Calculated properties

DFT-r2SCAN gives M-yttrium tantalate a net spin moment of 0.0 Bohr magnetons per atom.
DFT-HSE06 gives O8 Sn3 Zn2 (#186) a net spin moment of 0.0 Bohr magnetons per atom.
r2SCAN+D4 predicts that Ge1 S1 Se1 (#59) has a net spin moment of 0.0 Bohr magnetons per atom.
HSE06+D3 gives Ge2Sb2TeSe2S2 (P-3m1) a net spin moment of 0.0 Bohr magnetons per atom.
r2SCAN+U predicts that Ca1 Cr1 O7 P2 (#2) has a net spin moment of 0.0 Bohr magnetons per atom.
r2SCANh predicts that Mg11HgAs8 (C2) has a net spin moment of 0.0 Bohr magnetons per atom.
r2SCAN+rVV10 gives Br4 Cl2 H8 Mg2 O8 Zn3 (#2) a net spin moment of 0.0 Bohr magnetons per atom.
DFT-r2SCAN predicts that Ho1 Nb3 O6 (#182) (remark: 4f moments left out) has a net spin moment of 0.0 Bohr magnetons per atom.
DFT-r2SCAN predicts that Cs1 Hg1 Sb1 Te3 (#11) has a net spin moment of 0.0 Bohr magnetons per atom.
DFT-r2SCAN gives Mn1 O3 Ra1 (#194) a net spin moment of 0.0 Bohr magnetons per atom.
DFT-r2SCAN predicts that Br5 Ca1 Li1 (#62) has a net spin moment of 0.0 Bohr magnetons per atom.
r2SCAN+U gives CrTaO4 (P2/c) a net spin moment of 0.0 Bohr magnetons per atom.
DFT-HSE06 gives Cl2 Cs1 Ga1 S1 (#62) a net spin moment of 0.0 Bohr magnetons per atom.
DFT-r2SCAN gives In2 Ni3 O8 Sb1 (#166) (remark: the magnetic order is undecided) a net spin moment of 0.4 Bohr magnetons per atom.
DFT-r2SCAN gives Ga2 K1 N5 (#36) a net spin moment of 0.0 Bohr magnetons per atom.
r2SCAN+rVV10 gives La2 S5 Sn1 (#55) a net spin moment of 0.0 Bohr magnetons per atom.
vdW-DF3-opt2 predicts that Ge1 Na2 Pt2 (#15) has a net spin moment of 0.0 Bohr magnetons per atom.
HSEsol gives Hf1 Mg5 N8 Ta2 (#2) a net spin moment of 0.0 Bohr magnetons per atom.
DFT-r2SCAN predicts that Ge4 O4 Se4 Si1 Te2 (#82) has a net spin moment of 0.0 Bohr magnetons per atom.
r2SCAN+rVV10 predicts that As1 In1 Se1 Ta1 (#156) has a net spin moment of 0.1 Bohr magnetons per atom.
DFT-r2SCAN predicts that B4 Mo1 Sc1 (#55) has a net spin moment of 0.0 Bohr magnetons per atom.
r2SCAN+D4 gives B3 V1 W2 (#63) a net spin moment of 0.0 Bohr magnetons per atom.
r2SCAN+rVV10 predicts that Ta2 Ti1 (#164) has a net spin moment of 0.0 Bohr magnetons per atom.
DFT-r2SCAN predicts that ZnSc8Hf4Zr2N15 (C2/m) has a net spin moment of 0.0 Bohr magnetons per atom.